Simulation summary

compound; symmetry; case; theory; remark; result
α-cristobalite silicon dioxide; -; point defect Pb_Si, 1/8 substitution; PBEsol; -; substitutional energy 7.38 eV
Hf4ZrS8Te2; -; nanosheet; PBEsol; -; vacuum work function 5.08 eV
orthorhombic MoGa2SbO8; Cmmm; -; HSE06; not the ground state; theoretical E_gap 2.19 eV
A15 V3Ir; Pm-3n; point defect Ge_Ir, 1/8 substitution; vdW-DF3-opt2; -; electronic DOS in a window of about ±0.4 eV centered on the Fermi energy 0.879 states/eV per atom